Computed values

r2SCAN run on (1 1 0) Co2SiO4 surface (space group I-42d) finished: valence band maximum below the vacuum level = 6.02 eV
r2SCAN run on (1 1 0) GaLiS2 surface (space group I-42d) finished: valence band maximum below the vacuum level = 6.57 eV
r2SCAN run on (1 1 2) Al2AsP surface (space group P-4m2) finished: valence band maximum below the vacuum level = 5.76 eV
r2SCAN run on Li4OF2 (space group R-3m), (0001) surface finished: valence band maximum below the vacuum level = 5.64 eV
r2SCAN+rVV10 run on (0 1 0) In8P6S3 surface (space group Imm2) finished: valence band maximum below the vacuum level = 5.50 eV
r2SCAN+U run on NiO (space group P63/mmc), (10-10) surface finished: valence band maximum below the vacuum level = 5.28 eV [expt.: NiO (phase not stated): ionisation energy = 5.4 eV (approximate, p-type)]
r2SCAN run on (1 1 0) Fe6Ca5O14 surface (space group Cmc21) finished: valence band maximum below the vacuum level = 4.95 eV
r2SCAN run on (0 1 0) Nb3Ca5O12 surface (space group P21/c) finished: valence band maximum below the vacuum level = 1.76 eV
r2SCAN run on (1 0 0) TiAlLiSe4 surface (space group I-4) finished: valence band maximum below the vacuum level = 6.46 eV
r2SCAN run on (1 1 0) RbBH4 surface (space group P42/nmc) finished: valence band maximum below the vacuum level = 6.93 eV
r2SCAN+U run on (1 0 0) NiCu2Cl6 surface (space group C2/m) finished: valence band maximum below the vacuum level = 7.08 eV
r2SCAN run on Ca3Al2Si3O12 (space group Ia-3d), (110) surface finished: valence band maximum below the vacuum level = 5.92 eV
r2SCAN run on (11-20) MnZnCaN2 surface (space group P3m1) finished: valence band maximum below the vacuum level = 4.18 eV
r2SCAN run on (0 1 0) TiAlSmCaO6 surface (space group Pc) (remark: 4f levels left out) finished: valence band maximum below the vacuum level = 6.48 eV
r2SCAN run on Li2BaGe (space group Pmmn), (101) surface finished: valence band maximum below the vacuum level = 2.72 eV
r2SCAN run on (1 0 0) ZrSiO4 surface (space group I41/amd) finished: valence band maximum below the vacuum level = 7.73 eV
r2SCAN run on (0 1 1) Zr2CN4 surface (space group Immm) finished: valence band maximum below the vacuum level = 5.39 eV
r2SCAN+rVV10 run on (10-10) MnBiO3 surface (space group P63cm) finished: valence band maximum below the vacuum level = 4.64 eV
r2SCAN+rVV10 run on (0 1 0) CdSrFr4Po4 surface (space group I222) finished: valence band maximum below the vacuum level = 3.72 eV
r2SCAN run on (1 0 0) Cs2Se2O7 surface (space group C2/c) finished: valence band maximum below the vacuum level = 7.00 eV
r2SCAN run on (1 0 1) AlPO4 surface (space group Imma) finished: valence band maximum below the vacuum level = 7.47 eV
r2SCAN+rVV10 run on Cs4SrCdTe4 (space group I222), (010) surface finished: valence band maximum below the vacuum level = 3.91 eV
r2SCAN run on (1 0 0) InAgS2 surface (space group Fd-3m) finished: valence band maximum below the vacuum level = 5.29 eV
r2SCAN+U run on Cu2Ni3O5 (space group C2/m), (101) surface finished: valence band maximum below the vacuum level = 5.02 eV
r2SCAN run on (1 1 0) ZrO2 surface (space group I4/m) finished: valence band maximum below the vacuum level = 7.78 eV
r2SCAN+rVV10 run on (0001) Al2MgSe4 surface (space group P-3m1) finished: valence band maximum below the vacuum level = 5.20 eV
r2SCAN run on FeGa2Ge (space group P42nm), (100) surface, no spin finished: valence band maximum below the vacuum level = 4.37 eV
r2SCAN run on (2 1 0) Li3PO4 surface (space group Pnma) finished: valence band maximum below the vacuum level = 6.15 eV
r2SCAN run on Rb8C2I3Br3 (space group R-3m), (0001) surface finished: valence band maximum below the vacuum level = 3.97 eV
r2SCAN+rVV10 run on Mg2CdTe3 (space group Cc), (010) surface finished: valence band maximum below the vacuum level = 6.00 eV
r2SCAN run on RbTiTe2 (space group C2/c), (010) surface finished: valence band maximum below the vacuum level = 4.09 eV
r2SCAN run on (1 0 0) CsBH4 surface (space group F-43m) finished: valence band maximum below the vacuum level = 6.70 eV